Calculated properties

Y$_{3}$Zn$_{4}$Al$_{7}$ in C2/m, no. 12; DFT (r2SCAN); computed band gap: 0.00 eV